{"compound": "(Gd, F) co-doped anatase TiO2 (1 Gd_Ti + 1 F_O in 8 f.u.)", "system": "lowest arrangement found, stress-free, space group Cm, the ideal anatase cell's axes a ≤ b", "method": "PBEsol", "remark": "not checked against measurements; includes local shifts around the defects", "mean Ti polar displacement along the a axis [Å]": 0.018, "mean polar displacement Δ_Ti along b [Å]": 0.000, "average polar displacement of Ti along c [Å]": 0.057}
{"compound": "anatase TiO2 with 2 Nd for Ti and 1 O vacancy in 16 formula units", "system": "lowest arrangement found, stress-free, space group P1, the ideal anatase cell's axes a ≤ b", "method": "PBEsol", "remark": "not checked against measurements; includes local shifts around the defects", "mean Ti polar displacement along the a axis [Å]": 0.021, "mean polar displacement Δ_Ti along b [Å]": 0.010, "average polar displacement of Ti along c [Å]": 0.043}